{"compound": "Ta3In2Se6", "space_group": "R32", "system": "(10-11) surface, 5.0 Å film", "method": "LDA", "N(E) within ~0.2 eV of EF [states/eV per atom]": 0.380}
{"compound": "ZrTi₄Co", "space_group": "P4/mmm", "method": "PBEsol", "N(E) within ~0.2 eV of EF [states/eV per atom]": 1.029, "spin polarization near the Fermi level [%]": -0.49, "largest atomic spin magnetic moment [Bohr magnetons]": 0.354}
{"compound": "CsRu2As2", "space_group": "I4/mmm", "method": "HSE06", "N(E) within ~0.2 eV of EF [states/eV per atom]": 0.478}
{"compound": "MoCo₂Ni", "space_group": "I4̄m2", "system": "(100) slab, film 5.3 angstroms in thickness", "method": "PBEsol", "N(E) within ~0.2 eV of EF [states/eV per atom]": 1.406, "spin polarization near the Fermi level [%]": -31.89, "largest atomic spin magnetic moment [Bohr magnetons]": 1.480}
{"compound": "Mg6Pt5Ag", "system": "(001) film, about 14 Å thick ({101} on the underlying tetragonal axes)", "method": "LDA", "N(E) within ~0.2 eV of EF [states/eV per atom]": 0.289}
{"compound": "Sr2NiGe2", "space_group": "C2/m", "system": "(010) surface, 6.4 Å film", "method": "PBEsol", "N(E) within ~0.2 eV of EF [states/eV per atom]": 0.841}
{"compound": "V₃Cr₂Al₂", "space_group": "R3̄m", "system": "(101̄1) slab, film 14.3 angstroms in thickness", "method": "PBEsol", "remark": "doubtful", "N(E) within ~0.2 eV of EF [states/eV per atom]": 0.942, "spin polarization near the Fermi level [%]": 13.81, "largest atomic spin magnetic moment [Bohr magnetons]": 2.649}
{"compound": "Au₂GeBi₂", "space_group": "P1̄", "system": "(010) slab, film 12.0 angstroms in thickness", "method": "PBEsol", "N(E) within ~0.2 eV of EF [states/eV per atom]": 0.466}
{"compound": "ZrAg2In", "space_group": "Fm-3m", "method": "r2SCAN", "N(E) within ~0.2 eV of EF [states/eV per atom]": 0.359, "average Fermi velocity [10⁵ m/s]": 6.723}
{"compound": "Au₂Ag", "space_group": "I4/mmm", "system": "(001) slab, film 12.3 angstroms in thickness", "method": "optB86b-vdW", "remark": "doubtful: the k-mesh, or the interpolation on it, may be too coarse", "N(E) within ~0.2 eV of EF [states/eV per atom]": 0.303}
{"compound": "Cr₂ZrS₄", "space_group": "C2/m", "system": "(001) slab, film 5.4 angstroms in thickness", "method": "HSE06", "N(E) within ~0.2 eV of EF [states/eV per atom]": 0.229, "spin polarization near the Fermi level [%]": -57.16, "largest atomic spin magnetic moment [Bohr magnetons]": 3.111}
{"compound": "Ti₂MnTe₆", "space_group": "C2/m", "system": "ultrathin sheet, 1 monolayer", "method": "rVV10", "N(E) within ~0.2 eV of EF [states/eV per atom]": 0.460, "spin polarization near the Fermi level [%]": -20.24, "largest atomic spin magnetic moment [Bohr magnetons]": 2.927}